Simulation summary

amorphous InGaZnO₄ with a low mass density of 4.75 g cm⁻³, O atom (neighbours Ga at 1.92 Å (which has 3 O), Zn at 2.03 Å (4 O), In at 2.23 Å (5 O), In at 2.33 Å (5 O); 2.68 Å from the defect) at interstitial H (charge -1; as H on metal; nearest metals Ga at 1.6 Å, In at 2.2 Å, Zn at 3.5 Å, Zn at 3.8 Å and In at 4.0 Å) by r2SCAN ΔSCF (remark: not checked against measurements; a learned potential made the glass; usually not the lowest form at this charge; without the cell's charged background, about 0.2 eV higher per unit of positive charge) → core-level O 1s binding-energy shift (relative to its element's mean in the defect-free film) -0.04 eV
amorphous SiO₂ network, one Ar atom, at one supercell's bottleneck, ringed by 7 Si and 7 O atoms and centred 2.08 Å from the nearest atom of the empty host, with a closest Ar–O contact of 2.70 Å by r2SCAN+rVV10 (remark: not checked against measurements; a learned potential made the glass) → barrier to permeation (highest point of the easiest path through the glass, relative to the free gas) 0.96 eV, barrier to diffusion (highest point of the easiest path through the glass, relative to the lowest site) 1.21 eV, zero-point correction to the barrier to permeation 0.03 eV